## isolated Ti adatom on Al(100)
r²SCAN+rVV10 results
remark: functionals disagree on its spin
energy change on swapping places with a surface atom: -1.138 eV

## AgCl(100), reaction Ag* + Cl* + C2H6(g) → Ag(C2H5)* + HCl(g) at a top Ag atom (originally bonded to 4 Cl), in-plane supercell area: 1.81 nm2
RPBE//r²SCAN+rVV10 results
remark: not checked against measurements; a state may be metastable; the whole slab distorted, so it may not be the real surface
ligand uptake energy (negative = exothermic): 1.57 eV

## near-interfacial V_O defect with one F atom added, a-HfO₂ on a-SiO₂, z = 0.3 Å into amorphous HfO₂, with z = 0 at interface 1
HSE results
remark: one site in one model; a lower structure may be missing; not checked against measurements
F binding energy relative to interstitial F 4.8 Å into a-SiO₂, positive if bound, E_F at the VBM of a-HfO₂: 3.50 eV

## reaction of adsorbed AlF with adsorbed H to form adsorbed Al and adsorbed HF on Al-terminated NiAl(100)
harmonic transition-state theory on optB88-vdW//rev-vdW-DF2 results
remark: the same calculation in rev-vdW-DF2 missed its lab check on barriers; freeing the products takes more than this barrier; a much lower path may exist; probably too high; only an estimate, as no saddle converged; a reactant or product has no intact minimum
log10 of the forward rate constant in s⁻¹ at 200 °C, per site at unit coverages: -10.0
log10 of the forward rate constant in s⁻¹ at 300 °C, per site at unit coverages: -6.0
log10 of the forward rate constant in s⁻¹ at 400 °C, per site at unit coverages: -3.1

## a free-standing (101) film of 6 cation layers cut from anatase (I41/amd) TiO2, 2×1 cell, bare, doped with 2 N for O and 1 O vacancy per 39 Å² cell, dopants in the outermost cation layer
LDA on r²SCAN+rVV10 geometries results
remark: not checked against measurements
reaction energy for N doping by NH₃ with H₂O given off: 2.503 eV per N
E_vac offset change vs. undoped film (dopant-side face − far face): -0.75 eV

## amorphous multicomponent oxide with In, Ga and Zn cations in a mole ratio of 2:3:1, O atom (bonded to 1 In and 2 Ga; 2.70 Å from the defect) at an O vacancy holding one H (charge +1; as H on metal; the missing O was bonded to 2 In and 2 Ga; nearest metals Ga at 1.9 Å, Ga at 2.4 Å, In at 2.4 Å, In at 2.8 Å and In at 3.4 Å)
HSE06 on r²SCAN geometries results
remark: such values missed their lab check; a learned potential made the glass
¹⁷O quadrupolar coupling constant C_Q: 4.94 MHz

## single added water, H₂O or 2OH, in amorphous Ga–Zn–O (Ga:Zn = 1:2 at.), at a site beside a void where it rests at charge 0 as two hydroxyls, with O bonded to Ga at 1.92 Å, Zn at 2.00 Å, Zn at 2.19 Å, and O bonded to Ga at 1.86 Å, Zn at 1.95 Å, Fermi level at the conduction band minimum, against water vapour
DD-PBE0 results
remark: a learned potential made the glass; not checked against measurements, and a related check on crystals missed; without dispersion; one site in one model
E^f (q = 0): -1.11 eV

## bare (111)-oriented rhodium surface, C atom (bonded to 3 H, and to 3 Rh of the surface) of intact adsorbed CH3, adsorbed at an areal density of 1.01/nm²
r²SCAN+rVV10 results
carbon–hydrogen bond length: 1.12 Å
distance from C to the nearest surface Rh atom: 2.23 Å
max. C-Rh bond length (adsorbate-substrate): 2.25 Å
height above the topmost non-hydrogen atom of the adsorbate-free surface: 1.7 Å